First-principles data

Formula; Case; Method; Remark; Result
Sn-substituted SiGe (F-43m, 3.12% Sn occupancy on the Si site, 7.3×10²⁰ cm⁻³); ordered-alloy model without spin-orbit coupling, periodic arrangement of neutral dopant atoms, undoped bulk r2SCAN cell dimensions; LAK on r2SCAN geometries; not checked against measurements; "shift of the valence band edge on doping (aligned at the host's cores) 0.041 eV; spectral weight kept by the valence band edge 98 %; share of the valence band edge on Sn 3.8 %; shift of the conduction band edge on doping (aligned at the host's cores) -0.001 eV; spectral weight kept by the conduction band edge 97 %; share of the conduction band edge on Sn 1.6 %"
GaN (P63mc) with Ge on 6.25% of the Ga sites (2.7×10²¹ cm⁻³); periodic array of neutral dopants, at the undoped r2SCAN lattice, no spin-orbit coupling; DFT (r2SCAN); not checked against measurements; "shift of the valence band edge on doping (aligned at the host's cores) -0.075 eV; spectral weight kept by the valence band edge 92 %; share of the valence band edge on Ge 0.3 %; shift of the conduction band edge on doping (aligned at the host's cores) -0.265 eV; spectral weight kept by the conduction band edge 95 %; share of the conduction band edge on Ge 6.9 %"
indium-doped Si3Ge (P-4m2) containing 7.5×10²⁰ cm⁻³ of substitutional In_Si (2.08% of that sublattice); ordered alloy, periodic array of neutral dopants, site beside 2 Si and 2 Ge, at the undoped r2SCAN lattice, site symmetry mm2, no spin-orbit coupling; TASK on r2SCAN geometries; "not checked against measurements; another form is close in energy, and other methods may prefer it"; "shift of the valence band edge on doping (aligned at the host's cores) 0.166 eV; spectral weight kept by the valence band edge 90 %; share of the valence band edge on In 5.1 %; shift of the conduction band edge on doping (aligned at the host's cores) 0.048 eV; spectral weight kept by the conduction band edge 96 %; share of the conduction band edge on In 1.1 %"
Br-doped 2H-WS2 (P63/mmc) with 2.08% of S sites substituted (7.7×10²⁰ cm⁻³); bulk layered structure, periodically repeated neutral impurities, r2SCAN+rVV10 lattice of the pure host, spin-orbit coupling not included; LAK on r2SCAN+rVV10 geometries; "not checked against measurements; its carriers are neither clearly free nor bound"; "shift of the valence band edge on doping (aligned at the host's cores) -0.030 eV; spectral weight kept by the valence band edge 99 %; share of the valence band edge on Br 0.2 %; spin splitting of the valence band edge (minority minus majority) 0.027 eV; shift of the conduction band edge on doping (aligned at the host's cores) -0.087 eV; spectral weight kept by the conduction band edge 89 %"
Si (Fd-3m) with Te on 3.12% of the Si sites (1.5×10²¹ cm⁻³); periodic array of neutral dopants, at the undoped r2SCAN lattice, no spin-orbit coupling; HSE06 on r2SCAN geometries; not checked against measurements; "shift of the valence band edge on doping (aligned at the host's cores) -0.172 eV; spectral weight kept by the valence band edge 96 %; share of the valence band edge on Te 5.6 %; shift of the conduction band edge on doping (aligned at the host's cores) -0.396 eV; spectral weight kept by the conduction band edge 72 %; share of the conduction band edge on Te 14 %"
ZnO (space group P6_3mc) doped with 5.9×10²⁰ cm⁻³ of In replacing 1.39% of the Zn atoms; periodic neutral impurities, r2SCAN lattice of the undoped host, spin-orbit coupling neglected; LAK on r2SCAN geometries; not checked against measurements; "shift of the valence band edge on doping (aligned at the host's cores) -0.015 eV; spectral weight kept by the valence band edge 98 %; share of the valence band edge on In 0.0 %; shift of the conduction band edge on doping (aligned at the host's cores) -0.080 eV; spectral weight kept by the conduction band edge 98 %; share of the conduction band edge on In 3.9 %"
gallium-doped Si3Ge (P-4m2) containing 7.5×10²⁰ cm⁻³ of substitutional Ga_Si (2.08% of that sublattice); ordered alloy, periodic array of neutral dopants, site beside 2 Si and 2 Ge, at the undoped r2SCAN lattice, site symmetry mm2, no spin-orbit coupling; DFT (r2SCAN); "not checked against measurements; another form is close in energy, and other methods may prefer it"; "shift of the valence band edge on doping (aligned at the host's cores) 0.111 eV; spectral weight kept by the valence band edge 96 %; share of the valence band edge on Ga 3.6 %; shift of the conduction band edge on doping (aligned at the host's cores) 0.060 eV; spectral weight kept by the conduction band edge 98 %; share of the conduction band edge on Ga 1.1 %"
Tl-substituted SiGe (F-43m, 3.12% Tl occupancy on the Ge site, 7.3×10²⁰ cm⁻³); ordered-alloy model without spin-orbit coupling, periodic arrangement of neutral dopant atoms, undoped bulk r2SCAN cell dimensions; HSE06 on r2SCAN geometries; not checked against measurements; "shift of the valence band edge on doping (aligned at the host's cores) 0.211 eV; spectral weight kept by the valence band edge 87 %; share of the valence band edge on Tl 6.6 %; shift of the conduction band edge on doping (aligned at the host's cores) 0.052 eV; spectral weight kept by the conduction band edge 98 %; share of the conduction band edge on Tl 1.3 %"
B-substituted 4H-SiC (P63mc, dopant concentration 3.8×10²⁰ cm⁻³, 0.781% of Si positions); periodically repeated neutral dopants, h site coordinated by 4 C, r2SCAN lattice constants of the pristine host, site symmetry 3m, no SOC; DFT (r2SCAN); "not checked against measurements; another form is close in energy, and other methods may prefer it"; "shift of the valence band edge on doping (aligned at the host's cores) 0.080 eV; spectral weight kept by the valence band edge 83 %; share of the valence band edge on B 1.1 %; shift of the conduction band edge on doping (aligned at the host's cores) 0.026 eV; spectral weight kept by the conduction band edge 99 %; share of the conduction band edge on B 0.1 %"
Ce-substituted SnO2 (P42/mnm, Sn-site dopant fraction x = 4.17%, N_Ce = 1.1×10²¹ cm⁻³); periodic neutral impurities, r2SCAN lattice of the undoped host, spin-orbit coupling neglected; DFT (r2SCAN); not checked against measurements; "shift of the valence band edge on doping (aligned at the host's cores) -0.010 eV; spectral weight kept by the valence band edge 98 %; share of the valence band edge on Ce 0.0 %; shift of the conduction band edge on doping (aligned at the host's cores) 0.252 eV; spectral weight kept by the conduction band edge 89 %; share of the conduction band edge on Ce 0.4 %"
GaN (space group P6_3mc) doped with 6.1×10²⁰ cm⁻³ of Te replacing 1.39% of the N atoms; periodic neutral impurities, r2SCAN lattice of the undoped host, spin-orbit coupling neglected; TASK on r2SCAN geometries; not checked against measurements; "shift of the valence band edge on doping (aligned at the host's cores) 0.034 eV; spectral weight kept by the valence band edge 94 %; share of the valence band edge on Te 9.2 %; shift of the conduction band edge on doping (aligned at the host's cores) -0.043 eV; spectral weight kept by the conduction band edge 96 %; share of the conduction band edge on Te 0.4 %"
SnO2 (P42/mnm) with Ge on 3.12% of the Sn sites (8.6×10²⁰ cm⁻³); periodic array of neutral dopants, at the undoped r2SCAN lattice, no spin-orbit coupling; LAK on r2SCAN geometries; not checked against measurements; "shift of the valence band edge on doping (aligned at the host's cores) 0.045 eV; spectral weight kept by the valence band edge 97 %; share of the valence band edge on Ge 0.0 %; shift of the conduction band edge on doping (aligned at the host's cores) -0.066 eV; spectral weight kept by the conduction band edge 99 %; share of the conduction band edge on Ge 2.3 %"
Fd-3m Si_(1−x)Al_x with x = 0.781% (3.9×10²⁰ substitutional Al atoms per cm³); periodic neutral impurities, r2SCAN lattice of the undoped host, spin-orbit coupling neglected; LAK on r2SCAN geometries; not checked against measurements; "shift of the valence band edge on doping (aligned at the host's cores) 0.089 eV; spectral weight kept by the valence band edge 91 %; share of the valence band edge on Al 2.8 %; shift of the conduction band edge on doping (aligned at the host's cores) 0.028 eV; spectral weight kept by the conduction band edge 99 %; share of the conduction band edge on Al 0.4 %"
Sn-substituted GaAs (F-43m, 3.12% Sn occupancy on the Ga site, 6.9×10²⁰ cm⁻³); periodic neutral impurities, r2SCAN lattice of the undoped host, spin-orbit coupling neglected; TASK on r2SCAN geometries; not checked against measurements; "shift of the valence band edge on doping (aligned at the host's cores) -0.037 eV; spectral weight kept by the valence band edge 100 %; share of the valence band edge on Sn 0.8 %; shift of the conduction band edge on doping (aligned at the host's cores) -0.120 eV; spectral weight kept by the conduction band edge 81 %; share of the conduction band edge on Sn 7.4 %"
In-substituted SiGe (F-43m, 3.12% In occupancy on the Si site, 7.3×10²⁰ cm⁻³); ordered-alloy model without spin-orbit coupling, periodic arrangement of neutral dopant atoms, undoped bulk r2SCAN cell dimensions; LAK on r2SCAN geometries; not checked against measurements; "shift of the valence band edge on doping (aligned at the host's cores) 0.190 eV; spectral weight kept by the valence band edge 86 %; share of the valence band edge on In 6.4 %; shift of the conduction band edge on doping (aligned at the host's cores) 0.051 eV; spectral weight kept by the conduction band edge 98 %; share of the conduction band edge on In 0.9 %"
Ga-substituted SiGe (F-43m, 3.7% Ga occupancy on the Si site, 8.7×10²⁰ cm⁻³); ordered-alloy model without spin-orbit coupling, periodic arrangement of neutral dopant atoms, undoped bulk r2SCAN cell dimensions; HSE06 on r2SCAN geometries; not checked against measurements; "shift of the valence band edge on doping (aligned at the host's cores) 0.183 eV; spectral weight kept by the valence band edge 93 %; share of the valence band edge on Ga 5.1 %; shift of the conduction band edge on doping (aligned at the host's cores) 0.065 eV; spectral weight kept by the conduction band edge 99 %; share of the conduction band edge on Ga 1.3 %"
germanium (space group Fd-3m) with a substitutional carbon concentration of 1.4×10²¹ atoms/cm³ (3.12 at.%); periodic neutral impurities, r2SCAN lattice of the undoped host, spin-orbit coupling neglected, conduction band minimum taken at the L point; TASK on r2SCAN geometries; not checked against measurements; "shift of the valence band edge on doping (aligned at the host's cores) -0.046 eV; spectral weight kept by the valence band edge 93 %; share of the valence band edge on C 2.6 %; shift of the conduction band edge on doping (aligned at the host's cores) -0.197 eV; spectral weight kept by the conduction band edge 89 %; share of the conduction band edge on C 2.7 %"
As-doped 3C-SiC (F-43m, 7.6×10²⁰ cm⁻³, 1.56% of Si sites substituted); periodic neutral impurities, r2SCAN lattice of the undoped host, spin-orbit coupling neglected; HSE06 on r2SCAN geometries; not checked against measurements; "shift of the valence band edge on doping (aligned at the host's cores) -0.024 eV; spectral weight kept by the valence band edge 99 %; share of the valence band edge on As 0.2 %; shift of the conduction band edge on doping (aligned at the host's cores) -0.061 eV; spectral weight kept by the conduction band edge 100 %; share of the conduction band edge on As 2.0 %"
InGaZnO4:Sn (R3m, 11.1% substitution on the Ga site, [Sn] = 1.4×10²¹ cm⁻³); periodically doped crystal, Ga and Zn segregated by layer, neutral dopants, cell held at the pristine r2SCAN size and shape, no spin-orbit interaction; HSE06 on r2SCAN geometries; not checked against measurements; "shift of the valence band edge on doping (aligned at the host's cores) -0.042 eV; spectral weight kept by the valence band edge 96 %; share of the valence band edge on Sn 0.1 %; shift of the conduction band edge on doping (aligned at the host's cores) -0.330 eV; spectral weight kept by the conduction band edge 98 %; share of the conduction band edge on Sn 5.8 %"
Ta-doped 2H-WSe2 (P63/mmc) with 3.12% of W sites substituted (5.0×10²⁰ cm⁻³); bulk layered structure, periodically repeated neutral impurities, r2SCAN+rVV10 lattice of the pure host, spin-orbit coupling not included; TASK on r2SCAN+rVV10 geometries; not checked against measurements; "shift of the valence band edge on doping (aligned at the host's cores) 0.065 eV; spectral weight kept by the valence band edge 96 %; share of the valence band edge on Ta 3.3 %; shift of the conduction band edge on doping (aligned at the host's cores) 0.025 eV; spectral weight kept by the conduction band edge 98 %; share of the conduction band edge on Ta 0.6 %"
Si3Ge in the P-4m2 structure with 4.17% Al occupancy of the Si sublattice (1.5×10²¹ cm⁻³); ordered alloy, periodic array of neutral dopants, site beside 2 Si and 2 Ge, at the undoped r2SCAN lattice, site symmetry mm2, no spin-orbit coupling; LAK on r2SCAN geometries; "not checked against measurements; another form is close in energy, and other methods may prefer it"; "shift of the valence band edge on doping (aligned at the host's cores) 0.197 eV; spectral weight kept by the valence band edge 93 %; share of the valence band edge on Al 4.3 %; shift of the conduction band edge on doping (aligned at the host's cores) 0.097 eV; spectral weight kept by the conduction band edge 98 %; share of the conduction band edge on Al 2.0 %"
GaN (P63mc) with Be on 2.78% of the Ga sites (1.2×10²¹ cm⁻³); periodic array of neutral dopants, at the undoped r2SCAN lattice, no spin-orbit coupling; HSE06 on r2SCAN geometries; not checked against measurements; "shift of the valence band edge on doping (aligned at the host's cores) 0.150 eV; spectral weight kept by the valence band edge 96 %; share of the valence band edge on Be 0.5 %; shift of the conduction band edge on doping (aligned at the host's cores) 0.084 eV; spectral weight kept by the conduction band edge 100 %; share of the conduction band edge on Be 0.4 %"
β-Ga2O3 (C2/m) with Ge on 4.17% of the Ga sites (1.6×10²¹ cm⁻³); periodic array of neutral dopants, site beside 4 O, at the undoped r2SCAN lattice, site symmetry m, no spin-orbit coupling; DFT (r2SCAN); "not checked against measurements; another form is close in energy, and other methods may prefer it"; "shift of the valence band edge on doping (aligned at the host's cores) -0.053 eV; spectral weight kept by the valence band edge 97 %; share of the valence band edge on Ge 0.1 %; shift of the conduction band edge on doping (aligned at the host's cores) -0.172 eV; spectral weight kept by the conduction band edge 98 %; share of the conduction band edge on Ge 4.1 %"
carbon-doped Si3Ge (P-4m2) containing 3.8×10²⁰ cm⁻³ of substitutional C_Ge (3.12% of that sublattice); ordered-alloy model without spin-orbit coupling, periodic arrangement of neutral dopant atoms, undoped bulk r2SCAN cell dimensions; TASK on r2SCAN geometries; not checked against measurements; "shift of the valence band edge on doping (aligned at the host's cores) -0.007 eV; spectral weight kept by the valence band edge 98 %; share of the valence band edge on C 0.6 %; shift of the conduction band edge on doping (aligned at the host's cores) -0.015 eV; spectral weight kept by the conduction band edge 93 %; share of the conduction band edge on C 2.6 %"
heavily gallium-doped 3C-SiC (F-43m, doping concentration 1.5×10²¹ cm⁻³, 3.12% Si-site substitution); periodic neutral impurities, r2SCAN lattice of the undoped host, spin-orbit coupling neglected; HSE06 on r2SCAN geometries; not checked against measurements; "shift of the valence band edge on doping (aligned at the host's cores) 0.172 eV; spectral weight kept by the valence band edge 88 %; share of the valence band edge on Ga 4.6 %; shift of the conduction band edge on doping (aligned at the host's cores) 0.106 eV; spectral weight kept by the conduction band edge 98 %; share of the conduction band edge on Ga 2.1 %"
Pb-doped SnO2 (P42/mnm, 4.17% of Sn sites substituted, 1.1×10²¹ cm⁻³); periodic dopants in the neutral charge state, lattice vectors of the r2SCAN-relaxed undoped host, spin-orbit effects omitted; DFT (r2SCAN); not checked against measurements; "shift of the valence band edge on doping (aligned at the host's cores) -0.012 eV; spectral weight kept by the valence band edge 100 %; share of the valence band edge on Pb 0.0 %; shift of the conduction band edge on doping (aligned at the host's cores) -0.126 eV; spectral weight kept by the conduction band edge 96 %; share of the conduction band edge on Pb 7.4 %"
Sn-substituted InP (F-43m, 1.56% Sn occupancy on the In site, 3.1×10²⁰ cm⁻³); periodically repeated neutral impurity, at the pure host's r2SCAN+rVV10 lattice constants, SOC not included; TASK on r2SCAN geometries; "not checked against measurements; its carriers are neither clearly free nor bound"; "shift of the valence band edge on doping (aligned at the host's cores) -0.016 eV; spectral weight kept by the valence band edge 100 %; share of the valence band edge on Sn 0.2 %; spin splitting of the valence band edge (minority minus majority) 0.002 eV"
silicon (space group Fd-3m) with a substitutional indium concentration of 1.5×10²¹ atoms/cm³ (3.12 at.%); periodic neutral impurities, r2SCAN lattice of the undoped host, spin-orbit coupling neglected; TASK on r2SCAN geometries; not checked against measurements; "shift of the valence band edge on doping (aligned at the host's cores) 0.328 eV; spectral weight kept by the valence band edge 83 %; share of the valence band edge on In 11 %; shift of the conduction band edge on doping (aligned at the host's cores) 0.113 eV; spectral weight kept by the conduction band edge 96 %; share of the conduction band edge on In 3.3 %"
R3m InGaZnO4 with Ge substituted for 6.25% of the Ga atoms (7.7×10²⁰ cm⁻³); periodically doped crystal, Ga and Zn segregated by layer, neutral dopants, cell held at the pristine r2SCAN size and shape, no spin-orbit interaction; TASK on r2SCAN geometries; not checked against measurements; "shift of the valence band edge on doping (aligned at the host's cores) -0.034 eV; spectral weight kept by the valence band edge 97 %; share of the valence band edge on Ge 0.0 %; shift of the conduction band edge on doping (aligned at the host's cores) -0.120 eV; spectral weight kept by the conduction band edge 99 %; share of the conduction band edge on Ge 2.5 %"
β-Ga2O3 (C2/m) with 4.17% Ti occupancy of the Ga sublattice (N_Ti = 1.6×10²¹ cm⁻³); neutral impurity under periodic boundary conditions, site surrounded by 6 O, site-symmetry group m (C_s), cell held at the undoped r2SCAN lattice, without spin-orbit coupling; LAK on r2SCAN geometries; "not checked against measurements; dopant states pin the Fermi level, so the carrier count is an estimate"; "shift of the valence band edge on doping (aligned at the host's cores) -0.019 eV; spectral weight kept by the valence band edge 99 %; share of the valence band edge on Ti 0.1 %; spin splitting of the valence band edge (minority minus majority) -0.001 eV; shift of the conduction band edge on doping (aligned at the host's cores) 0.117 eV; spectral weight kept by the conduction band edge 81 %"
P63mc phase of GaN incorporating 2.7×10²¹ S atoms per cm³ in place of 6.25% of its N atoms; periodic neutral impurities, r2SCAN lattice of the undoped host, spin-orbit coupling neglected; HSE06 on r2SCAN geometries; "not checked against measurements; its carriers are neither clearly free nor bound"; "shift of the valence band edge on doping (aligned at the host's cores) -0.023 eV; spectral weight kept by the valence band edge 92 %; share of the valence band edge on S 10 %"
P63mc phase of ZnO incorporating 2.6×10²¹ Zr atoms per cm³ in place of 6.25% of its Zn atoms; periodic neutral impurities, r2SCAN lattice of the undoped host, spin-orbit coupling neglected; DFT (r2SCAN); not checked against measurements; "shift of the valence band edge on doping (aligned at the host's cores) 0.043 eV; spectral weight kept by the valence band edge 67 %; share of the valence band edge on Zr 0.1 %; shift of the conduction band edge on doping (aligned at the host's cores) -0.114 eV; spectral weight kept by the conduction band edge 94 %; share of the conduction band edge on Zr 2.3 %"